{"compound": "rough fcc Ir(100) surface with 0.5 monolayer of self-adatoms randomly distributed over lattice sites", "system": "mean of 2 samples, 118 Å² surface cell", "method": "DFT (r2SCAN)", "remark": "not checked against measurements", "share of surface-reflected electrons that conserve k∥": 0.28, "R_inter (fraction of electrons reflected into another band)": 0.47}